Calculated properties

We ran r²SCAN+rVV10//rev-vdW-DF2 on Si3H8(ads) → SiH3SiH2SiH2(ads) + H(ads) on TiSi2(111) (C54 phase, Si termination, I precoverage 5.9 nm⁻²) (1.36 nm² cell) (remark: the same calculation in rev-vdW-DF2 missed its lab check on clean surfaces' barriers; the surface itself rearranges; an adsorbed state may be short-lived; the layer has a lower arrangement that the search missed; the layer rearranges into a higher form than its reference, and a lower one may exist) and found that its activation energy of the reverse reaction from the separately adsorbed products is 1.01 eV.
When the reaction O-H* + Cu(hfac)2 → O-Cu(hfac)* + Hhfac (first ligand exchange) on SiO2(101) surface (α-cristobalite) bearing 4.9 OH/nm² as single silanols (1.63 nm² cell) is calculated with r²SCAN+rVV10, the ΔZPE_ads before reaction is 0.01 eV and the ZPE contribution to the overall reaction energy, with reactants and products both at infinite separation is 0.01 eV.
We ran r²SCAN on r²SCAN+rVV10 geometries on a Si atom (bonded to 3 H and N, and to N of the surface) of intact adsorbed SiH3(NMe2) on clean AlN(10-10) (coverage 1.08 per nm²) (remark: at best metastable, as a reacted form is lower) and found that its atoms-in-molecules (AIM) charge on Si in the ground state is 2.76 e, its final-state Bader charge of Si, including the core-hole charge is 2.00 e and its screening electrons gained by the adsorbate with the core hole (Bader count, which overstates charge transfer) is 0.44.
When a complex of a lanthanum atom occupying a zirconium lattice site and a fluorine atom occupying an oxygen lattice site (La_Zr–F_O) in HfO4Zr in Pc (polar orthorhombic phase, Hf and Zr in alternate (001) planes, charge +1, spin 1/2, on the O site with 2 Hf and 1 Zr at a mean 2.11 Å, about C1 symmetry, nucleus: Hf with 7 O at 2.02 to 2.27 Å, 4.02 Å from the atom with the most spin) is calculated with PBEsol on HSE06 geometries (remark: a lower, rearranged state exists), the integrated spin magnetization in the atom's Voronoi volume is 0.008 electrons.
When AlH2I adsorbed on the Al-terminated NiAl(100) surface is calculated with rev-vdW-DF2, the shortest Al-Al bond length at the adsorbate/surface interface is 2.51 Å, the minimum adsorbate–surface Al–Ni distance is 2.90 Å, the minimum adsorbate–surface H–Al distance is 1.69 Å, the minimum adsorbate–surface I–Al distance is 2.78 Å, the d_Al–H of the adsorbed species is 1.87 Å and the d_Al–I of the adsorbed species is 2.73 Å.
When an O atom (neighbours In at 2.08 Å (which has 6 O), In at 2.09 Å (5 O), In at 2.17 Å (5 O); 2.35 Å from the defect) at interstitial H (charge -1; as H on metal; nearest metals Zn at 1.7 Å, In at 1.9 Å, In at 2.3 Å, In at 3.1 Å and In at 3.4 Å) in non-crystalline In-Zn oxide of metal composition In:Zn = 5:1 is calculated with LAK ΔSCF on r²SCAN geometries (remark: not checked against measurements; a learned potential made the glass; usually not the lowest form at this charge; without the cell's charged background, about 0.2 eV higher per unit of positive charge), the O 1s chemical shift in binding energy, referenced to the average of all O sites in the defect-free film is -0.48 eV.
When a complex of a strontium atom occupying a zirconium lattice site and a germanium atom occupying a zirconium lattice site (Sr_Zr–Ge_Zr) in monoclinic O2Zr in P21/c (charge -1, spin 1/2, about C1 symmetry, nucleus: Sr with 7 O at 2.29 to 2.57 Å, part of the defect, 4.45 Å from the atom with the most spin) is calculated with HSE06 (remark: this charge is never the stable one), the integrated spin magnetization in the atom's Voronoi volume is 0.007 electrons, the PAW-sphere s spin population of the atom is 0.003 electrons, the local p-channel spin population (PAW-sphere projection) is 0.004 electrons, the d-projected spin magnetization within the atom's PAW sphere is 0.003 electrons and the f-orbital spin population in the atom's PAW sphere is 0.001 electrons.
When a complex of a nitrogen atom occupying an oxygen lattice site and a nitrogen atom occupying an oxygen lattice site (N_O–N_O) in anatase (O2Ti) (charge +2, Ci but nearly C2h symmetry) is calculated with HSE06 at r²SCAN's lattice, the N-N bond distance at the defect site is 1.223 Å.
We ran r²SCAN on amorphous GeO2 with one added Ru atom (charge 0, mean over cells) (remark: not checked against measurements; a learned potential made the glass; an electronic state is unsure; a lower path may be missing) and found that its E_m (10 Å, from lowest-energy site) is 2.44 eV.
When InGaZnO4 (R3m) with B on 11.1% of the In sites (1.4×10²¹ cm⁻³) (crystal with Ga and Zn in separate layers, periodic array of neutral dopants, at the undoped r2SCAN lattice, site symmetry m) is calculated with r²SCAN (remark: not checked against measurements; the cell's shape limits the site symmetry; another form is close in energy, and other methods may prefer it), the interatomic distance from B averaged over its first nearest neighbors (1NN) is 2.213 Å, the d_min(B–NN) is 1.420 Å, the length of the longest bond between boron and its nearest neighbours is 3.008 Å, the displacement Δr of B relative to the host lattice site is 1.00 Å and the mean radius R_1 of the replaced atom's first coordination shell in the dopant-free host is 2.188 Å.
We ran PBE0-D3(BJ)/SMD//B3LYP-D4 on the oxidation of the In–N bond in the InN cluster model InCl2(H2O)-NH2 by H2O2 in aqueous solution (3 further explicit waters, etchant at 1 mol/L, multistep oxidation) (remark: this method missed its lab check; includes the metal's uptake of water; the metal may hold too few waters) and found that its free energy of the pre-reaction complex with respect to the isolated reactants at 25 °C is -0.8 kJ mol⁻¹ and its ΔG at 25 °C from the separated reactants to the first transition state (In–O bond formation with hydrogen transfer) is 34.5 kJ mol⁻¹.
When an H atom (neighbours Ga at 1.74 Å (which has 3 O), Zn at 1.81 Å (3 O); nearest O at 2.72 and 2.82 Å) at an O vacancy holding one H (charge 0; as H on metal; the missing O was bonded to 2 Ga and 2 Zn; nearest metals Zn at 2.0 Å, Zn at 2.1 Å, Ga at 2.1 Å, Ga at 2.3 Å and Zn at 3.1 Å) in a-InGaZnO (In:Ga:Zn = 1:3:6) is calculated with HSE06 on r²SCAN geometries (remark: not checked against measurements; a learned potential made the glass; this form is never the stable one in HSE06), the A_iso(¹H) is 47.2 MHz, the principal hyperfine parameter A_ii of ¹H (smallest in magnitude) is 42.3 MHz, the principal value of A(¹H) with the second-largest magnitude is 43.2 MHz and the principal ¹H hyperfine coupling constant of greatest magnitude is 56.1 MHz.